DFT results

When the (110) surface of NbFeSb (F-43m) (4.2 Å film) is calculated with r2SCAN+rVV10 (remark: doubtful), the γ_surf is 2.2 J m-2.